luzonite Ga<sub>0.75</sub>Al<sub>0.25</sub>As, nickel at the gallium position, alloy with ordered site occupancies by HSE06 -> minimum Ni–As interatomic distance in charge state 0 2.37 angstrom, nickel displacement from the lattice site in the 0 charge state 0.02 angstrom, minimum Ni–As interatomic distance in charge state -1 2.38 angstrom, nickel displacement from the lattice site in the -1 charge state 0.14 angstrom, minimum Ni–As interatomic distance in charge state -2 2.36 angstrom, nickel displacement from the lattice site in the -2 charge state 0.01 angstrom